Calculated properties

4H-SiC, Li substitutional on C, 4H polytype, Li displaced from the quasi-cubic C site into a vacancy-interstitial-like configuration, q = -1
functional: r2SCAN
Li off-site displacement Δr: 1.46 angstrom